First-principles data

crystal  space group  method  result
Hf$_2$Te$_3$  P2$_1$/m, #11  r2SCAN+rVV10  states at the Fermi level per eV per atom of its element (Hf 5d) 0.39; states at the Fermi level per eV per atom of its element (Te 5s) 0.003; states at the Fermi level per eV per atom of its element (Te 5p) 0.047
Ca2Ga3Si  Pmm2  r2SCAN  reflectance (450 nm) 46 %; reflectance (550 nm) 49 %; reflectance (633 nm) 42 %; reflectance (650 nm) 41 %